Computed values

Compound, Case, Method, Remark, Result
a-InGaO (In:Ga = 1:1), "Ga atom (bonded to 4 O at 1.83 to 1.87 Å), melt-quench model no. 5, without defects", r2SCAN with semicore states, "such values missed their lab check; a learned potential made the glass; the sign means little, as η is near 1", ⁷¹Ga NMR quadrupolar coupling parameter C_Q -9.7 MHz
non-crystalline In–Ga–Zn oxide with [In]:[Ga]:[Zn] = 3:1:1, "Ga atom (bonded to 4 O at 1.81 to 1.86 Å), melt-quench model no. 8, without defects", LAK on r2SCAN geometries, "such values missed their lab check; a learned potential made the glass; the sign means little, as η is near 1", ⁷¹Ga NMR quadrupolar coupling parameter C_Q 11.4 MHz
non-crystalline In–Ga–Zn oxide with [In]:[Ga]:[Zn] = 1:2:1, "Ga atom (bonded to 5 O; 3.84 Å from the defect) at an O vacancy (charge +2; the missing O was bonded to 1 In and 2 Ga; nearest metals Ga at 2.1 Å, Ga at 2.3 Å, In at 3.2 Å, In at 3.4 Å and Ga at 3.5 Å)", HSE06 on r2SCAN geometries, such values missed their lab check; a learned potential made the glass; the structure isn't a minimum in HSE06; includes a lasting rearrangement of the glass, ⁷¹Ga NMR quadrupolar coupling parameter C_Q -18.6 MHz
Ga2O3 with an amorphous structure, "Ga atom (bonded to 4 O at 1.82 to 1.89 Å), melt-quench model no. 7, without defects", r2SCAN with semicore states, such values missed their lab check; a learned potential made the glass, ⁷¹Ga NMR quadrupolar coupling parameter C_Q -11.9 MHz
non-crystalline In–Ga–Zn oxide with [In]:[Ga]:[Zn] = 1:4:1, "Ga atom (neighbours O at 1.81, 1.87, 1.93, 2.03 and 2.05 Å; nearest metal Ga at 2.88 Å; 2.51 Å from the defect) at interstitial H (charge +1; as a hydroxyl; nearest metals Ga at 2.5 Å, Ga at 2.5 Å, Ga at 2.8 Å, Ga at 2.8 Å and In at 3.0 Å)", r²SCAN, such values missed their lab check; a learned potential made the glass, ⁷¹Ga NMR quadrupolar coupling parameter C_Q -22.2 MHz; quadrupolar asymmetry parameter η_Q 0.01
a-InGaO (In:Ga = 1:2), "Ga atom (bonded to 4 O; 3.65 Å from the defect) at interstitial H (charge +1; as a hydroxyl; nearest metals Ga at 2.4 Å, Ga at 2.4 Å, Ga at 3.0 Å, Ga at 3.1 Å and In at 3.4 Å)", r²SCAN, such values missed their lab check; a learned potential made the glass, ⁷¹Ga NMR quadrupolar coupling parameter C_Q -17.3 MHz; quadrupolar asymmetry parameter η_Q 0.57
non-crystalline In–Ga–Zn oxide with [In]:[Ga]:[Zn] = 1:3:6, "Ga atom (bonded to 4 O at 1.83 to 1.93 Å), melt-quench model no. 6, without defects", LAK on r2SCAN geometries, such values missed their lab check; a learned potential made the glass, ⁷¹Ga NMR quadrupolar coupling parameter C_Q 14.3 MHz
a-GaZnO (Ga:Zn = 2:1), "Ga atom (bonded to 4 O; to 5 O without the defect; 1.85 Å from the defect) at an O vacancy (charge 0; the missing O was bonded to 2 Ga and 2 Zn; nearest metals Zn at 1.6 Å, Zn at 1.6 Å, Ga at 1.9 Å, Ga at 2.5 Å and Ga at 3.5 Å)", LAK on r2SCAN geometries, such values missed their lab check; a learned potential made the glass, ⁷¹Ga NMR quadrupolar coupling parameter C_Q -27.5 MHz